r2SCAN+rVV10 gives P42/nmc HfO2(001) on Fm-3m CaO(100) an interface separation energy of 1.01 J m-2, a shortest interatomic distance across the interface of 2.28 Å and a dipole potential step across the interface of 1.96 eV.
r2SCAN+rVV10 predicts that P-3m1 Zr5Te6(10-10) on Pbcn Mo2C(101) has an interface separation energy of 2.71 J m-2, a shortest interatomic distance across the interface of 2.20 Å and an interfacial contact potential of -0.12 eV.
r2SCAN+rVV10 predicts that Zr₃AlN(001) [Cmcm] covered by TbAs(100) [Fm3̄m] has an interface separation energy of 1.82 J m-2, a shortest interatomic distance across the interface of 2.62 Å and an interfacial contact potential of 0.41 eV.
r2SCAN+rVV10 gives Cu₃Au(111) on top of matlockite-type LaOCl(001) (remark: this method failed a lab check: a work of adhesion's change between two substrates) a work of interfacial separation per unit area of 0.43 J m-2, an adhesion work (no more than twice the surface energy of the metal) of 0.43 J m-2 and a Young–Dupré contact angle of 137 degrees.
r2SCAN+rVV10 predicts that Zr(0001) on top of O-terminated delafossite-type PdCoO₂(0001) (remark: this method failed its lab check) has a work of interfacial separation per unit area of 5.98 J m-2, an adhesion work (no more than twice the surface energy of the metal) of 3.90 J m-2 and a Young–Dupré contact angle of 0 degrees.
r2SCAN+rVV10 predicts that Si₂N₂O(010) [Cmc2₁] covered by NbN(101̄0) [P6̄m2] (remark: this method failed a lab check: work of separation) has an interface separation energy of 1.28 J m-2.
r2SCAN+rVV10 predicts that PdS(110) [P4₂/m] covered by Ba₃SnO(110) [Pm3̄m] (remark: this method failed a lab check: work of separation) has an interface separation energy of 1.90 J m-2.
r2SCAN+rVV10 gives Pa-3 PdSb2(100) on P42/mnm MgF2(100) (remark: this method failed a lab check: work of separation) an interface separation energy of 0.27 J m-2.
r2SCAN+rVV10 predicts that Si₂N₂O(110) [Cmc2₁] covered by Ag₄SiO₄(110) [P4₂/n] has an interface separation energy of 2.35 J m-2, a shortest interatomic distance across the interface of 1.66 Å and a dipole potential step across the interface of -1.01 eV.
r2SCAN+rVV10 predicts that Zr₂Ni(110) [I4/mcm] covered by YRh₂(111) [Fd3̄m] has an interface separation energy of 4.61 J m-2, a shortest interatomic distance across the interface of 2.51 Å and an interfacial contact potential of -0.23 eV.
r2SCAN+rVV10 predicts that Fm-3m BaF2(111) on P63/mmc MoS2(0001) has an interface separation energy of 0.27 J m-2, a shortest interatomic distance across the interface of 2.90 Å and a dipole potential step across the interface of 0.14 eV.
r2SCAN+rVV10 gives Sb₂Se₃(100) [Pnma] covered by Nb₄AlC₃(0001) [P6₃/mmc] (remark: this method failed a lab check: work of separation) an interface separation energy of 2.51 J m-2.